[r²SCAN] filled skutterudite Ru4LaSb12(100): γ_surf = 0.93 J/m^2